clean Ru(0001) surface, reaction AlMe2(OiPr) → AlMe(OiPr)* + Me* (AlMe2(OiPr) = isopropoxodimethylaluminium) at a full inhibitor layer of (dimethylamino)trimethylsilane (bound by SiMe3(NMe2) → SiC5H14N* + ½ H2; 1.9 per nm²), 1.57 nm² supercell by r²SCAN+rVV10 (remark: not checked against measurements; the inhibitors move aside, over an unknown barrier) => reaction energy (from the separated reactants to the adsorbed products) -1.47 eV
bare TiN(100), reaction [C4H10N]* + MoCl5 → Cl* + [C4H10N]MoCl4 at a full inhibitor layer of butylamine (bound by BuNH2 → C4H10N* + ½ H2; 5.6 per nm²), 1.78 nm² cell by r²SCAN+rVV10 (remark: not checked against measurements; in the adsorbed product the ligand only bridges to the surface) => reaction energy (from the separated reactants to the adsorbed products) -1.97 eV
FSG (SiOF) with 7 at.% F (modeled as Si$_{36}$F$_{8}$O$_{68}$), reaction Si-F + HF → Si-F + HF of one molecule with one Si-F bond, at one 1.58 Å bond picked for a low transition state, with the attacked Si bonded to F at 1.58, O at 1.60, O at 1.61 and O at 1.61 Å, and the leaving F to Si at 1.58 Å, the 1st of 2 such by r²SCAN on r²SCAN+rVV10 geometries (remark: the same calculation in r2SCAN+rVV10 missed its lab check on reaction energies; the glass is a bond-switching model; an exchange, so it measures only a rearrangement of the glass) => reaction energy (from the free gas and the empty glass, with the by-product removed to the gas, negative if favourable) 0.00 eV
the reaction PFO* → PF* + O* on Mo(110) by RPBE//rev-vdW-DF2 (remark: not checked against measurements) => reaction energy (each species adsorbed separately) -1.46 eV